Computed values

crystal; case; method; remark; result
amorphous multicomponent oxide with In, Ga and Zn cations in a mole ratio of 1:3:2; "Ga atom (neighbours O at 1.81, 1.83, 1.87 and 1.90 Å; nearest metal Zn at 3.04 Å; 4.14 Å from the defect) at an O vacancy (charge +1; the missing O was bonded to 1 In, 1 Ga and 1 Zn; nearest metals Ga at 1.7 Å, Zn at 2.0 Å, In at 2.5 Å, Ga at 3.1 Å and In at 3.4 Å)"; HSE06 on r2SCAN geometries; "a learned potential made the glass; this form is never the stable one in HSE06"; "spin-up minus spin-down s-electron count in the atomic PAW sphere 0.003 electrons; p contribution to the atom's net spin in its projector augmented-wave (PAW) sphere 0.005 electrons; l = 2 spin population in the atom's PAW augmentation sphere 0.002 electrons"
gas-phase reaction Zn(NEtMe)2 → Zn(NHMe)(NEtMe) + C2H4; -; transition-state theory on ωB97M(2)//PBE0-D3(BJ); not checked against measurements; "log10(k∞/s⁻¹) at 200 °C -16.4; log10(k∞/s⁻¹) at 300 °C -11.1; log10(k∞/s⁻¹) at 400 °C -7.4"